Computed values

Formula & Space group & Functional & Remark & Result \\
\hline
Cl$_{6}$Na$_{2}$Re & Fm$\bar{3}$m & WC & - & net magnetization 0.33 μB per atom \\
CaMnAsBr & Pmm2 & LDA & not the ground state & N(E) within ~0.2 eV of E$_{F}$ 0.198 states/eV per atom; mean Fermi velocity ⟨v$_{F}$⟩ 2.800 10⁵ m/s; spin polarization near the Fermi level -21.70 %; max. atomic spin moment m$_{s}$ 4.728 Bohr magnetons \\